## orthorhombic Sn(SCN)F (011) surface (Pnma), Sn-terminated, with NF beneath, from the bulk band edges
r²SCAN+rVV10 results
ionization potential: 5.51 eV